crystal & space group & system & functional & result \\
\hline
Co3PdMn2 & No. 156 & under +4.5% shear between [0001] and [11-20] & PET-OMat-S (machine-learned potential) & strain energy per atom 5.504 meV/atom; shearing stress (τ) 3.253 GPa \\
KLiHI & No. 99 & +1.5% (100) biaxial strain & PBE & strain energy per atom 1.238 meV/atom; ⟨σ∥⟩ (tension positive) 0.524 GPa \\
VW & No. 141 & -4.5% (001) biaxial strain & PET-MAD-S 1.6 (machine-learned potential) & strain energy per atom 69.81 meV/atom; ⟨σ∥⟩ (tension positive) -18.69 GPa \\
LiH & Fm-3m & +1.5% uniaxial strain along [110] & LDA & strain energy per atom 0.599 meV/atom; uniaxial stress (tension positive) 1.637 GPa \\
Mo6PtAl & Pm-3 & +1.5% uniaxial strain along [110] & EAM (force field) & strain energy per atom 2.866 meV/atom; uniaxial stress (tension positive) 3.808 GPa \\
KLaTi2O6 & No. 38 & +2% (001) biaxial strain & PBEsol & strain energy per atom 10.32 meV/atom; ⟨σ∥⟩ (tension positive) 7.043 GPa \\
natroxalate (NaCO2) & - & [010] axis strained uniaxially by -1% & PBEsol & strain energy per atom 0.305 meV/atom; uniaxial stress (tension positive) -0.760 GPa \\
ordered Cd0.5Zn0.5S & No. 156 & [0001] axis strained uniaxially by +1% & PBEsol & strain energy per atom 0.576 meV/atom; uniaxial stress (tension positive) 0.993 GPa \\
Ge2BiGaTe5 & No. 156 & -4.5% biaxial strain in (0001), no Poisson relaxation & rev-vdW-DF2 & strain energy per atom 37.36 meV/atom; ⟨σ∥⟩ (tension positive) -4.800 GPa \\
K2SeBr6 & No. 225 & +2.25% biaxial strain in (001), no Poisson relaxation & SevenNet-l3i5 (machine-learned potential) & strain energy per atom 2.500 meV/atom; ⟨σ∥⟩ (tension positive) 0.474 GPa \\
SrPdO2 & No. 123 & +1% (100) biaxial strain & PET-MAD-S 1.6 (machine-learned potential) & strain energy per atom 2.151 meV/atom; ⟨σ∥⟩ (tension positive) 2.338 GPa \\
ordered InP0.125As0.875 & No. 121 & +1.5% biaxial strain in (110), no Poisson relaxation & MACE-MPA-0 (machine-learned potential) & strain energy per atom 5.018 meV/atom; ⟨σ∥⟩ (tension positive) 1.770 GPa \\